[r2SCAN] 3C-germanium carbide: mean atomic volume = 11.9 Å3/atom
[r2SCAN] tetragonal Be1 Fe2 Si1 (I4/mmm, #139): mean atomic volume = 9.9 Å3/atom